First-principles data

The etch step (*O)2SnF2 + H2O(g) → (*O)SnF2(OH) + *OH (H2O breaking the Sn-O back bond; once the site has reacted with 1 HF; Sn in place of the reacting Si atom; the site also has a dative bond to *OH) on α-cristobalite SiO₂(101) surface with 4.9 single silanols/nm² (in-plane cell area of 1.63 nm²) was studied in r2SCAN+rVV10 (remark: the saddle covers only part of the step), where its Sn-O distance at the transition state (a bond that the reaction forms) equals 2.03 Å, its O-H distance at the transition state (a bond that the reaction forms) equals 1.13 Å, its scissile O–H bond length in the transition structure equals 1.36 Å, its scissile Sn–O bond length in the transition structure equals 2.20 Å and its ν_imag(TS) (lower bound) equals 330 cm-1. Within ωB97M-V//ωB97X-D3(BJ), the gas-phase dissociative electron attachment e⁻ + MoCl(OMe) → Mo(OMe)⁻ + Cl (remark: not checked against measurements) is found to have a thermochemical threshold at 0 K of 3.60 eV. Within transition-state theory on ωB97M-V//PBE0-D3(BJ), the gas-phase reaction ZrCl3(O2CH) → ZrHCl3 + CO2 (remark: not checked against measurements; the saddle lies below the separated products) is found to have a base-10 logarithm of the high-pressure limiting rate constant (in s⁻¹) at 200 °C of -6.3, a base-10 logarithm of the high-pressure limiting rate constant (in s⁻¹) at 300 °C of -2.9 and a base-10 logarithm of the high-pressure limiting rate constant (in s⁻¹) at 400 °C of -0.5. An O atom (bonded to 4 In at 2.14 to 2.26 Å) in non-crystalline In–Ga–Zn oxide with [In]:[Ga]:[Zn] = 5:1:3 (defect-free, melt-quenched sample 2) was studied in r2SCAN with semicore states (remark: such values missed their lab check; a learned potential made the glass), where its C_Q(¹⁷O) equals -2.60 MHz. Co(PF₃)(ads) on CoSi₂(111) with Si termination was studied in rev-vdW-DF2 (remark: this method missed its lab check), where its formation energy ΔE_f with respect to solid cobalt and gaseous HF, PH₃ and H₂ equals -3.41 eV. Within HSE06, polar orthorhombic (Pca21) HfO₂ with La on 6.25% of the cation sites and Ta on 6.25% of the cation sites (unstressed, disorder represented by a single Hf₂₈La₂Ta₂O₆₄ quasirandom cell) (remark: not checked against measurements) is found to have a bulk modulus (Voigt–Reuss–Hill average) of 204 GPa and a Hill-averaged shear modulus of 108 GPa. Mn at the C position in β-SiC (defect charge +2, 2S = 3, off-center Mn (vacancy-interstitial-like geometry), phonon-carrier scattering not included) was studied in HSE06 (partly with r2SCAN force constants) + T-matrix and Boltzmann transport (remark: the same calculation in r2SCAN missed its lab check on dopants that give free carriers; the defect's scattering is probably a little low; leaves out scattering by the defect's spin or reorientation; may not be converged in the phonon mesh; rough, as it's largely extrapolated to long waves; from a small supercell, whose images affect the defect strongly), where its phonon thermal conductivity at 300 K and a defect density of 1 × 10²¹ cm⁻³ equals 67.6 W m-1 K-1. Within optB88-vdW//r2SCAN+rVV10, the reaction CoCp(CO)2 → Co(CO)2* + C5H5* (CoCp(CO)2 = dicarbonyl(cyclopentadienyl)cobalt) on clean TiN(100) surface (supercell area of 1.16 nm²) (remark: not checked against measurements) is found to have a ΔE_r for forming the adsorbed products from the non-interacting reactants of -1.08 eV. Within B2GP-PLYP-D3(BJ)//ωB97X-D3(BJ), the gas-phase DEA reaction ZrClBr₂ + e⁻ → ZrBr₂⁻ + Cl (remark: not checked against measurements; a ground state's spin is unsure) is found to have a thermochemical threshold at 0 K of 3.73 eV. Within r2SCAN+rVV10, an inhibitor layer of benzaldehyde (bound by benzaldehyde + H* → C7H7O*) on amorphous Si₃N₄ with 4.3×10¹⁴ cm⁻² NH₂ and 4.3×10¹⁴ cm⁻² NH (1.16 nm² periodic slab, molecular surface concentration 0.9 nm⁻²) (remark: one patch of a glass that a learned potential made; the slab has a lower form; this layer may not form) is found to have a surface coverage θ from the molecules' van der Waals radii of 0.32, a largest pinhole diameter of 7.4 Å and a mean top-atom height of the adsorbed molecules above the surface of 3.8 Å. A surface O atom (bonded to 3 Al; accepting an H bond from O; 2.9 Å below the adsorbate-free surface's top heavy atom) beside reacted MeSO3H (split into CH3O3S (on Al) and H (on O)) on amorphous Al2O3 with 7.2 OH per nm² (coverage 0.90 per nm²) was studied in r2SCAN on r2SCAN+rVV10 geometries (remark: one small patch, and a learned potential made the glass; the surface is metastable, as it has a lower form; other products may be lower), where its Bader atomic charge q(O) in the electronic ground state equals -1.63 e and its Bader charge on core-ionised O, counting the hole's positive charge equals -0.94 e. Br in place of one Ni atom 4.0 Å below the Ni/Si-terminated NiSi(111) surface (axes b < a < c) was studied in rev-vdW-DF2 (remark: this method missed its lab check on pure metals; metastable, as a structure with a displaced host atom lies over 1 eV lower), where its substitution energy with Br referenced to HBr(g) − ½ H₂(g) and Ni to ferromagnetic bulk Ni equals 5.16 eV. Within r2SCAN+rVV10, a 4-atom Cu cluster on bare RuAl(110) (unreacted with the surface) (remark: this method missed its lab check; the program warned about an electronic state; the slab's magnetism may be an artefact) is found to have an energy of the heaped or upright form less the flat-lying form of 1.15 eV. C₅H₅N on bare Ni(111) (associative (non-dissociative) adsorption at 1.20 nm⁻²) was studied in rev-vdW-DF2 (remark: the same calculation in r2SCAN+rVV10 missed its lab check), where its binding energy to the surface (negative if bound) equals -1.81 eV. Within transition-state theory on r2SCAN+rVV10, the reaction Hf(MeCp)2Me(OMe) → C14H19HfO* + H* (by C-H scission; Hf(MeCp)2Me(OMe) = methoxo(methyl)bis(methylcyclopentadienyl)hafnium) at a full inhibitor layer of trimethoxy(propyl)silane (bound by Si(nPr)(OMe)3 → SiC6H15O3* + ½ H2; 1.9 per nm²) on clean Ru(0001) (1.57 nm² surface unit cell, gas-phase pressure of 10 Pa) (remark: not checked against measurements; a product has no bond to the surface, and might desorb; assumes that the H is carried off; with estimated vibrations) is found to have a log10(net TOF / s⁻¹) at 150 °C, without competing reactions of -18.6, a log10(net TOF / s⁻¹) at 250 °C, without competing reactions of -15.9 and a log10(net TOF / s⁻¹) at 350 °C, without competing reactions of -14.0. Within rev-vdW-DF2, a 2-atom iron nucleus on the surface of monolayer WSe₂ (unreacted on the surface) (remark: the same calculation in r2SCAN+rVV10 missed its lab check; rests on an intact structure that is metastable against reacting with the surface; the flat form isn't level) is found to have an energy of the heaped or upright form less the flat-lying form of -0.04 eV.